At the PBEsol on r²SCAN+rVV10 geometries level, a substrate-free ZrO2 film with a thickness of 4 cation layers, cut parallel to the (101) plane of the polar Pca21 crystal (polar axis along c, 3 H2O adsorbed on each surface and 1 H⁺ transferred from the positive to the negative surface per 37 Å² cell) (remark: not checked against measurements; sensitive to the arrangement of H) shows a difference in vacuum energy level, positively poled face minus negatively poled face of -0.36 eV.
At the r²SCAN on r²SCAN+rVV10 geometries level, a substrate-free HfO2 film with a thickness of 8 cation layers, cut parallel to the (011) plane of the polar Pca21 crystal (polar c axis, +3% in-plane biaxial strain, 1 OH⁻ on the P+ face and 1 H⁺ on the P− face per 39 Å²) (remark: not checked against measurements; sensitive to the arrangement of H) shows a difference in vacuum energy level, positively poled face minus negatively poled face of 1.81 eV.
At the r²SCAN+rVV10 level, a substrate-free Hf0.5Zr0.5O2 film with a thickness of 5 cation layers, cut parallel to the (111) plane of the polar Pca21 crystal (polarization along c, alternating Hf and Zr planes, 1 F⁻ adsorbed on the positive surface and as many H⁺ on the negative surface per 45 Å² cell) (remark: not checked against measurements; sensitive to the arrangement of H) shows a difference in vacuum energy level, positively poled face minus negatively poled face of 1.19 eV and an ionisation potential shift relative to the clean slab (measured from the bulk valence band maximum, averaged over the two faces) of -0.29 eV.